DFT-HSE06 gives CuRh₃Al₄ (Pmmm, #47) (remark: without LO-TO splitting) a highest-frequency Γ mode without LO–TO splitting of 340 cm⁻¹.